| compound | system | functional | remark | mean energy change of the reaction on going from zero to this coverage [eV] | avg. reaction energy, initial coverage 0.8 nm⁻², final coverage as stated [eV] |
|---|---|---|---|---|---|
| Si(100)-(2×1), with one OH and one H on each dimer, and every OH on the same side of the row, after replacing 1.7 OH per nm² by F | reaction OH(surface) + HF(g) → F(surface) + H2O(g), 1.18 nm² cell | r2SCAN+rVV10 | this method missed its lab check on metals | -0.36 | -0.38 |